First-principles data

Calculations on a (010)-oriented HfTaNbC<sub>3</sub> surface [Imm2] (film thickness 4.5 Å) with PBEsol yield an E<sub>surf</sub> of 2.02 J/m2.

Calculations on SnGeSi<sub>2</sub>O<sub>8</sub> [C2] with PBEsol (remark: doubtful: it includes the strain energy of another functional's geometry) yield a ΔE<sub>f</sub> of -2.09 eV per atom.